Compound & Space group & Case & Theory & Mean tensile surface stress (τ$_{11}$ + τ$_{22}$)/2 [N/m] \\
\hline
Ba2PtZn2 & C2/m & (20-1) surface, ending in Zn over Ba & r2SCAN meta-GGA & 0.5 \\
SrAg & Pnma & (001) surface, ending in half a plane of SrAg over SrAg, SrAg, SrAg and SrAg & r2SCAN meta-GGA & 0.3 \\